Computed values

At the r²SCAN level, Ga1 Pt7 in Fm-3m, cubic shows a DOS at the Fermi level of 1.25 per eV per atom.

According to r²SCAN, bismuth(III) sulfate in R-3c, rhombohedral has a me* in the ab plane of 0.77 m₀ and an electron effective mass along the c axis of 0.73 m₀.

According to r²SCAN, Ge1 Sc4 Te3 in I4/mmm, tetragonal has an ε2^inter(3 eV) of 9.0 and an ε2^inter(5 eV) of 7.7.

At the r2SCAN+U+rVV10 level, Br8 Ce1 Fe2 in C2/m, monoclinic shows an atomic volume of 31.9 Å³/atom.

At the r²SCAN level, Ca1 Fe2 N1 P1 in Cmcm, orthorhombic shows a stiffness matrix element C11 of 200 GPa, a stiffness matrix element C12 of 73.7 GPa, a stiffness matrix element C13 of 66.9 GPa, a stiffness matrix element C22 of 277 GPa, a stiffness matrix element C23 of 45.2 GPa and a stiffness matrix element C33 of 224 GPa.

According to r²SCAN, Am1 Cu1 O1 S1 in P4/nmm, tetragonal has a reflectance at 450 nm of 27 %, a reflectance at 550 nm of 23 %, a reflectance at 633 nm of 21 % and a reflectance at 650 nm of 20 %.

At the r²SCAN level, Fe2 Pt3 Ti1 in Pmmm, orthorhombic shows a closest Fe–Fe contact distance of 2.56 Å, a dNN(Fe–Pt) of 2.67 Å, a closest Pt–Pt contact distance of 2.71 Å and a dNN(Ti–Pt) of 2.73 Å.

At the r2SCAN+rVV10 level, Mn1 Se5 Zn4 in I-4, tetragonal shows a K0 of 65 GPa.